Simulation summary

With r2SCAN meta-GGA, we obtain for N4O4Ta3V in Cm a cell parameter a of 12.85 Å, a unit cell dimension b of 3.856 Å, a lattice parameter c of 6.591 Å, a ρ_calc of 7.601 g/cm^3, an average nearest-neighbor distance ⟨d_NN⟩ of 1.892 Å and a β (conventional cell) of 107.2 degrees.
With rev-vdW-DF2, we obtain for PbZnSe2 in P-6m2 (at 2 GPa) a (V − V_0)/V_0 of -7.745 %.